Calculated properties

We ran r2SCAN+rVV10 on monoclinic Pb₂CuBr₅ (lead copper bromide) (No. 15) and found that its energy of formation is -0.8 eV per atom.
When orthorhombic Mn-Co-Rh compound Mn₂CoRh (No. 44) is calculated with DFT-r2SCAN, the energy of formation is -0.2 eV per atom.
We ran r2SCAN+rVV10 on orthorhombic TlAuPuTe₃ (thallium gold plutonium telluride) (No. 63) and found that its energy of formation is -0.7 eV per atom.
We ran DFT-r2SCAN on LiCm5S8 (I-4) and found that its energy of formation is -2.2 eV per atom.